With rev-vdW-DF2, we obtain for the band of the bend of NH bonded to two Si (the higher in wavenumber of 2 such; one mode per cell) at the reacting site after the step Ru(dmbd)(CO)3 → Ru(dmbd)(CO)2* + CO (dmbd = 2,3-dimethylbutadiene) on β-Si3N4(0001) with 6.0 NH2 and 6.0 NH per nm² (1.5 nm² cell) (remark: not checked against measurements; the product may have lower forms) an infrared intensity (per cell, field normal to the surface) of 10 km/mol. With DFT (r2SCAN), we obtain for the Al-P pair (Al on Mo's site and P on Mo's site) in Mo (Im-3m) (108-site supercell, 5.22 Å apart, on lattice sites 5.23 Å apart, sharing no host neighbours) a shortest P-Mo distance of 2.71 Å and a displacement of P off the lattice site of 0.02 Å.